At the r2SCAN ΔSCF on r2SCAN+rVV10 geometries level, a surface Si atom (bonded to 3 O, and to C of the adsorbate; 1.3 Å below the adsorbate-free surface's top heavy atom) beside reacted CF2 (inserted into a surface Si-O bond) on dried amorphous SiO2 substrate with exposed, strained silicon sites and 1.4 × 10¹⁴ free OH groups per cm² (0.69 nm⁻² coverage) (remark: its lab check passed, but had no case like this; one small patch, and a learned potential made the glass; the surface is metastable, as it has a lower form; other products may be lower) shows a Si 2p3/2 core ionization energy (relative to the vacuum level of the surface with no adsorbate, calibrated using one experimental peak) of 108.81 eV, an EB(Si 2p3/2) − EB(substrate Si 2p3/2) of 0.00 eV, an initial-state component of the Si 2p3/2 binding energy shift with respect to the substrate line of 0.15 eV and a final-state (screening) contribution to the Si 2p3/2 binding energy shift from the substrate line of -0.15 eV. At the HSE06 ΔSCF on r2SCAN+rVV10 geometries level, a surface Si atom (bonded to H, Si and Ge, and to F of the adsorbate; level with the adsorbate-free surface's top heavy atom) beside reacted NF3 (split into F2N (on Ge) and F (on Si)) on Si0.5Ge0.5(100)-(2×1) with the dangling bond of every dimer atom saturated by one H (0.82 nm⁻² coverage) (remark: one random arrangement of the alloy; other products may be lower) shows a Si 2p3/2 core ionization energy (relative to the vacuum level of the surface with no adsorbate, calibrated using one experimental peak) of 105.32 eV and an EB(Si 2p3/2) − EB(substrate Si 2p3/2) of 1.32 eV. At the PBEsol ΔSCF on r2SCAN+rVV10 geometries level, a surface Si atom (bonded to 4 Ni and Si, and to F of the adsorbate; 0.2 Å above the adsorbate-free surface's top heavy atom) beside reacted SiF2 (split into FSi (on Ni and Si) and F (on Si)) on clean NiSi(010) surface (indexed in Pnma with b as the shortest axis) (0.89 nm⁻² coverage) (remark: its lab check passed, but had no case like this; the thin slab distorts; the surface is metastable, as it has a lower form; other products may be lower) shows an EB(Si 2p3/2) (EF = 0, calibrated to one experimental line) of 100.28 eV and an EB(Si 2p3/2) − EB(substrate Si 2p3/2) of 0.51 eV. According to PBEsol ΔSCF on r2SCAN+rVV10 geometries, a surface Si atom (bonded to H and 3 Si; 0.3 Å below the adsorbate-free surface's top heavy atom) beside reacted HF (split into F (on Si) and H (on Si)) on p(2×2) asymmetric-dimer reconstruction of clean Si(100) (0.85 nm⁻² coverage) (remark: other products may be lower) has a Si 2p3/2 core ionization energy (relative to the vacuum level of the surface with no adsorbate, calibrated using one experimental peak) of 104.38 eV and an EB(Si 2p3/2) − EB(substrate Si 2p3/2) of 0.04 eV.